Computed values

[r²SCAN+rVV10] Gd:Hf0.5Zr0.5O2 in the antipolar Pbca phase, 6.25 cation% Gd, with compensating V_O on 1.56% of O sites, epitaxially strained to the (111) plane of the polar phase at 0% biaxial strain, in its own lowest-energy orientation, single Hf15Zr15Gd2O63 SQS: average Bader charge of Gd = 2.19 e, average Bader charge of Hf = 2.73 e, average Bader charge of Zr = 2.69 e, average Bader charge of O = -1.36 e